aqueous [Ti(C₁₀H₁₂N₂O₈)(H₂O)] complex, distorted pentagonal bipyramidal, singlet, ligand bound by 2 amine N and 4 carboxyl O; ligand, in any protonation state: ethylenediaminetetraacetate | B3LYP-D4/C-PCM with no outer waters | O-H bond distance (most positive H): 0.971 Å | ZPE correction: 698.4 kJ mol⁻¹ | titanium coordination number (CN): 7
aqueous [MoCl₄(H₂O)₂] complex, distorted octahedral, triplet | B3LYP-D4/C-PCM with no outer waters | O-H bond distance (most positive H): 0.973 Å | ZPE correction: 143.1 kJ mol⁻¹ | molybdenum coordination number (CN): 6
aqueous-phase [MgF(H₂O)₅]+, octahedral coordination, spin singlet | B3LYP-D4/C-PCM with no outer waters | O-H bond distance (most positive H): 0.970 Å | ZPE correction: 321.0 kJ mol⁻¹ | magnesium coordination number (CN): 6
aqueous-phase [Zn(C₃H₆NO₂)(H₂O)₄]+, octahedral, singlet, ligand bound by 1 amine N and 1 carboxyl O; ligand, in any protonation state: β-alaninate | B3LYP-D4/C-PCM with no outer waters | O-H bond distance (most positive H): 0.971 Å | ZPE correction: 513.4 kJ mol⁻¹ | zinc coordination number (CN): 6
aqueous-phase [Al(C₇H₃NO₄)(H₂O)₃]+, octahedral, singlet, ligand bound by 2 carboxyl O and 1 ring N; ligand, in any protonation state: dipicolinate | B3LYP-D4/C-PCM with no outer waters | O-H bond distance (most positive H): 0.972 Å | ZPE correction: 457.2 kJ mol⁻¹ | aluminum coordination number (CN): 6
aqueous [Ag(OH)(H₂O)] complex, linear coordination, spin singlet | B3LYP-D4/C-PCM with no outer waters | O-H bond distance (most positive H): 0.972 Å | ZPE correction: 93.8 kJ mol⁻¹ | silver coordination number (CN): 2
[In(C₂H₇NO)₂(H₂O)₂]³⁺ complex in water, distorted octahedral, singlet, ligand bound by 2 alcohol OH and 2 amine N, protonated at coordinated alcohol O ×2; ligand, in any protonation state: ethanolamine | B3LYP-D4/C-PCM with no outer waters | O-H bond distance (most positive H): 0.974 Å | ZPE correction: 664.1 kJ mol⁻¹ | indium coordination number (CN): 6
[MoF(H₂O)₅]2+ in water, quartet state, octahedral geometry | B3LYP-D4/C-PCM with no outer waters | O-H bond distance (most positive H): 0.974 Å | ZPE correction: 330.1 kJ mol⁻¹ | molybdenum coordination number (CN): 6
aqueous [Co(C2H3O2)(OH)(H2O)4], octahedral, quartet, ligand bound by 1 carboxyl O; ligand, in any protonation state: acetate | B3LYP-D4/C-PCM with no outer waters | O-H bond distance (most positive H): 0.971 Å | ZPE correction: 418.9 kJ mol⁻¹ | cobalt coordination number (CN): 6
aqueous [Ta(C₄H₄O₆)(OH)₃(H₂O)] complex, distorted octahedral, singlet, ligand bound by 1 alcohol O and 1 carboxyl O, protonated at alcohol O and carboxyl O; ligand, in any protonation state: L-tartrate | B3LYP-D4/C-PCM with no outer waters | O-H bond distance (most positive H): 0.970 Å | ZPE correction: 409.1 kJ mol⁻¹ | tantalum coordination number (CN): 6
[Ga(C₃H₄N₂)(OH)(H₂O)₄]2+ in water, octahedral, singlet, ligand bound by 1 ring N, protonated at ring N; ligand, in any protonation state: imidazole | B3LYP-D4/C-PCM with no outer waters | O-H bond distance (most positive H): 0.973 Å | ZPE correction: 490.2 kJ mol⁻¹ | gallium coordination number (CN): 6
aqueous-phase [Ag(C₃H₄N₂)(H₂O)₂]+, T-shaped, singlet, ligand bound by 1 ring N, protonated at ring N; ligand, in any protonation state: imidazole | B3LYP-D4/C-PCM with no outer waters | O-H bond distance (most positive H): 0.971 Å | ZPE correction: 315.1 kJ mol⁻¹ | silver coordination number (CN): 3
aqueous-phase [Fe(C₄H₄O₆)(H₂O)₄]+, octahedral, sextet, ligand bound by 1 alcohol O and 1 carboxyl O, protonated at alcohol O and carboxyl O; ligand, in any protonation state: L-tartrate | B3LYP-D4/C-PCM with no outer waters | O-H bond distance (most positive H): 0.972 Å | ZPE correction: 504.3 kJ mol⁻¹ | iron coordination number (CN): 6
aqueous [FeF₂(H₂O)₄] complex, OC-6 geometry, quintet | B3LYP-D4/C-PCM with no outer waters | O-H bond distance (most positive H): 0.971 Å | ZPE correction: 256.4 kJ mol⁻¹ | iron coordination number (CN): 6
aqueous [SbCl₃(H₂O)] complex, seesaw geometry, singlet state | B3LYP-D4/C-PCM with no outer waters | O-H bond distance (most positive H): 0.972 Å | ZPE correction: 70.4 kJ mol⁻¹ | antimony coordination number (CN): 4
aqueous [Ni(NO₃)(OH)(H₂O)₄] complex, octahedral, triplet, ligand bound by 1 O; ligand, in any protonation state: nitrate | B3LYP-D4/C-PCM with no outer waters | O-H bond distance (most positive H): 0.971 Å | ZPE correction: 333.7 kJ mol⁻¹ | nickel coordination number (CN): 6